Calculated properties

Compound	Symmetry	System	Method	Result
ZrSiCSn	P3m1	-	LDA	E_form 0.3 eV/atom
NiPd3Ge4 (nickel palladium germanide)	Pm	+2.4% biaxial strain in the (001) plane	MACE-MPA-0 (machine-learned potential)	E_strain 7.667 meV per atom; average in-plane normal stress (+ tensile, − compressive) 3.134 GPa
BC5Hf3Ta3	Cm	+1.6% biaxial strain in the (001) plane	PBEsol	a-axis lattice constant 14.21 Å; b-axis lattice constant 3.256 Å; c-axis lattice parameter 6.384 Å; density 13.30 g/cc; average nearest-neighbor distance ⟨dNN⟩ 2.257 Å; distance from carbon to the closest atom in its first coordination shell 2.237 Å
InScMn2O6 (indium scandium manganese oxide)	P-3m1	spins alternating (0001) planes	PBE	theoretical energy band gap 0.0 eV